Task: estimate the r²SCAN result for LaPt<sub>2</sub>Au<sub>4</sub> (I4/mmm).
Answer: principal component of the electric field gradient at the lanthanum site 2.10 ×10²¹ V/m², electric field gradient asymmetry η at the lanthanum nucleus 0.00, La NQCC (absolute value) 10.5 MHz and highest ν<sub>NQR</sub>(La) 2.25 MHz

Task: estimate the r²SCAN result for Hf<sub>2</sub>Zr<sub>2</sub>Ni<sub>2</sub>In<sub>5</sub> (P2/m).
Answer: principal component of the electric field gradient at the hafnium site -10.9 ×10²¹ V/m², electric field gradient asymmetry η at the hafnium nucleus 0.77, Hf NQCC (absolute value) 889 MHz, highest ν<sub>NQR</sub>(Hf) 178 MHz, principal component of the electric field gradient at the zirconium site 5.74 ×10²¹ V/m² and electric field gradient asymmetry η at the zirconium nucleus 0.89

Q: What does r²SCAN give for ScZr2Rh5 (Pbam)?
A: The principal component of the electric field gradient at the scandium site is 1.27 ×10²¹ V/m², the electric field gradient asymmetry η at the scandium nucleus is 0.93, the Sc NQCC (absolute value) is 6.76 MHz, the highest ν<sub>NQR</sub>(Sc) is 1.31 MHz, the principal component of the electric field gradient at the zirconium site is -1.02 ×10²¹ V/m² and the electric field gradient asymmetry η at the zirconium nucleus is 0.11.

Q: What does r²SCAN give for K<sub>2</sub>Zn<sub>3</sub>SiAs<sub>4</sub> (C222)?
A: The principal component of the electric field gradient at the arsenic site is 9.98 ×10²¹ V/m², the electric field gradient asymmetry η at the arsenic nucleus is 0.37, the As NQCC (absolute value) is 75.0 MHz and the highest ν<sub>NQR</sub>(As) is 38.4 MHz.

Task: estimate the r2SCAN+rVV10 result for Cs6Ag2Br3Cl (C2/m).
Answer: principal component of the electric field gradient at the silver site 0.38 ×10²¹ V/m², electric field gradient asymmetry η at the silver nucleus 0.82, principal component of the electric field gradient at the chlorine site -0.32 ×10²¹ V/m², electric field gradient asymmetry η at the chlorine nucleus 0.01, Cl NQCC (absolute value) 0.622 MHz and highest ν<sub>NQR</sub>(Cl) 0.311 MHz

Task: estimate the r2SCAN+rVV10 result for Sb<sub>2</sub>O<sub>2</sub>(CO<sub>3</sub>) (Cm).
Answer: principal component of the electric field gradient at the antimony site -39.2 ×10²¹ V/m², electric field gradient asymmetry η at the antimony nucleus 0.54, Sb NQCC (absolute value) 514 MHz, highest ν<sub>NQR</sub>(Sb) 147 MHz, principal component of the electric field gradient at the carbon site 2.53 ×10²¹ V/m² and electric field gradient asymmetry η at the carbon nucleus 0.70

Q: What does r²SCAN give for Co<sub>3</sub>Rh (Pm-3m)?
A: The principal component of the electric field gradient at the cobalt site is 0.12 ×10²¹ V/m², the electric field gradient asymmetry η at the cobalt nucleus is 0.00, the Co NQCC (absolute value) is 1.21 MHz, the highest ν<sub>NQR</sub>(Co) is 0.259 MHz and the principal component of the electric field gradient at the rhodium site is 0.00 ×10²¹ V/m².

Q: What does r2SCAN+rVV10 give for BaSrCuSi (R3m)?
A: The principal component of the electric field gradient at the barium site is -11.4 ×10²¹ V/m², the electric field gradient asymmetry η at the barium nucleus is 0.00, the Ba NQCC (absolute value) is 65.0 MHz, the highest ν<sub>NQR</sub>(Ba) is 32.5 MHz, the principal component of the electric field gradient at the strontium site is -1.84 ×10²¹ V/m² and the electric field gradient asymmetry η at the strontium nucleus is 0.00.

Task: estimate the r2SCAN+rVV10 result for CaYCuTe3 (P21/m).
Answer: principal component of the electric field gradient at the copper site 0.39 ×10²¹ V/m², electric field gradient asymmetry η at the copper nucleus 0.73, Cu NQCC (absolute value) 2.06 MHz and highest ν<sub>NQR</sub>(Cu) 1.12 MHz

Task: estimate the r²SCAN result for LiPaNpO<sub>6</sub> (P-31c).
Answer: principal component of the electric field gradient at the lithium site -0.059 ×10²¹ V/m², electric field gradient asymmetry η at the lithium nucleus 0.00, Li NQCC (absolute value) 0.057 MHz, highest ν<sub>NQR</sub>(Li) 0.028 MHz, principal component of the electric field gradient at the oxygen site 2.87 ×10²¹ V/m² and electric field gradient asymmetry η at the oxygen nucleus 0.60

Q: What does r²SCAN give for YRhIn5 (P4/mmm)?
A: The principal component of the electric field gradient at the yttrium site is -0.91 ×10²¹ V/m², the electric field gradient asymmetry η at the yttrium nucleus is 0.00 and the principal component of the electric field gradient at the rhodium site is -0.01 ×10²¹ V/m².

Q: What does r2SCAN+rVV10 give for C<sub>8</sub>H<sub>12</sub>I<sub>2</sub>Se (C2/c)?
A: The principal component of the electric field gradient at the selenium site is -55.0 ×10²¹ V/m², the electric field gradient asymmetry η at the selenium nucleus is 0.36, the principal component of the electric field gradient at the iodine site is 93.3 ×10²¹ V/m², the electric field gradient asymmetry η at the iodine nucleus is 0.03, the I NQCC (absolute value) is 1551 MHz and the highest ν<sub>NQR</sub>(I) is 465 MHz.

Task: estimate the r²SCAN result for CsIn<sub>5</sub>S<sub>8</sub> (C2/m).
Answer: principal component of the electric field gradient at the cesium site -6.87 ×10²¹ V/m², electric field gradient asymmetry η at the cesium nucleus 0.86, Cs NQCC (absolute value) 0.570 MHz and highest ν<sub>NQR</sub>(Cs) 0.112 MHz

Task: estimate the r²SCAN result for Sc<sub>2</sub>Cu<sub>4</sub>Ga<sub>3</sub> (Cmce).
Answer: principal component of the electric field gradient at the scandium site 2.12 ×10²¹ V/m², electric field gradient asymmetry η at the scandium nucleus 0.45, Sc NQCC (absolute value) 11.3 MHz and highest ν<sub>NQR</sub>(Sc) 2.37 MHz

Task: estimate the r²SCAN result for La<sub>3</sub>Au<sub>2</sub>O (C2/c).
Answer: principal component of the electric field gradient at the oxygen site 3.58 ×10²¹ V/m², electric field gradient asymmetry η at the oxygen nucleus 0.02, O NQCC (absolute value) 2.21 MHz and highest ν<sub>NQR</sub>(O) 0.664 MHz

Q: What does r2SCAN+rVV10 give for Cs<sub>2</sub>KGaAs<sub>2</sub> (Ibam)?
A: The principal component of the electric field gradient at the arsenic site is -15.9 ×10²¹ V/m², the electric field gradient asymmetry η at the arsenic nucleus is 0.27, the As NQCC (absolute value) is 120 MHz and the highest ν<sub>NQR</sub>(As) is 60.6 MHz.

Q: What does r²SCAN give for TmAlGe (Cmcm)?
A: The principal component of the electric field gradient at the aluminum site is -2.15 ×10²¹ V/m², the electric field gradient asymmetry η at the aluminum nucleus is 0.27, the Al NQCC (absolute value) is 7.62 MHz, the highest ν<sub>NQR</sub>(Al) is 2.25 MHz, the principal component of the electric field gradient at the germanium site is 5.97 ×10²¹ V/m² and the electric field gradient asymmetry η at the germanium nucleus is 0.29.

Task: estimate the r²SCAN result for Ni8Zn2As (Immm).
Answer: principal component of the electric field gradient at the zinc site -0.81 ×10²¹ V/m², electric field gradient asymmetry η at the zinc nucleus 0.58, Zn NQCC (absolute value) 2.38 MHz, highest ν<sub>NQR</sub>(Zn) 0.675 MHz, principal component of the electric field gradient at the arsenic site 10.5 ×10²¹ V/m² and electric field gradient asymmetry η at the arsenic nucleus 0.01

Q: What does r²SCAN give for RbSrAlF<sub>6</sub> (Imma)?
A: The principal component of the electric field gradient at the rubidium site is -4.55 ×10²¹ V/m², the electric field gradient asymmetry η at the rubidium nucleus is 0.83, the Rb NQCC (absolute value) is 14.7 MHz, the highest ν<sub>NQR</sub>(Rb) is 8.14 MHz, the principal component of the electric field gradient at the strontium site is 8.04 ×10²¹ V/m² and the electric field gradient asymmetry η at the strontium nucleus is 0.67.

Task: estimate the r2SCAN+U result for BaZnVF7 (P21/c).
Answer: principal component of the electric field gradient at the barium site -5.94 ×10²¹ V/m², electric field gradient asymmetry η at the barium nucleus 0.79, Ba NQCC (absolute value) 33.9 MHz, highest ν<sub>NQR</sub>(Ba) 18.6 MHz, principal component of the electric field gradient at the zinc site -4.00 ×10²¹ V/m² and electric field gradient asymmetry η at the zinc nucleus 0.90

Task: estimate the r²SCAN result for Ra<sub>2</sub>LaTaO<sub>6</sub> (C2/m).
Answer: principal component of the electric field gradient at the tantalum site 0.61 ×10²¹ V/m², electric field gradient asymmetry η at the tantalum nucleus 0.81, Ta NQCC (absolute value) 47.1 MHz and highest ν<sub>NQR</sub>(Ta) 9.37 MHz

Q: What does r²SCAN give for CrRh<sub>2</sub>Zn (P4/mmm)?
A: The principal component of the electric field gradient at the zinc site is -0.42 ×10²¹ V/m², the electric field gradient asymmetry η at the zinc nucleus is 0.62, the Zn NQCC (absolute value) is 1.25 MHz and the highest ν<sub>NQR</sub>(Zn) is 0.351 MHz.

Q: What does r2SCAN+rVV10 give for Fr<sub>2</sub>Rh<sub>3</sub>S<sub>4</sub> (Fmmm)?
A: The principal component of the electric field gradient at the francium site is -10.4 ×10²¹ V/m², the electric field gradient asymmetry η at the francium nucleus is 0.07, the principal component of the electric field gradient at the sulfur site is -4.66 ×10²¹ V/m², the electric field gradient asymmetry η at the sulfur nucleus is 0.05, the S NQCC (absolute value) is 7.82 MHz and the highest ν<sub>NQR</sub>(S) is 3.91 MHz.

Q: What does r2SCAN+rVV10 give for TcCl4 (Pbca)?
A: The principal component of the electric field gradient at the technetium site is 3.52 ×10²¹ V/m², the electric field gradient asymmetry η at the technetium nucleus is 0.18, the Tc NQCC (absolute value) is 11.0 MHz and the highest ν<sub>NQR</sub>(Tc) is 1.82 MHz.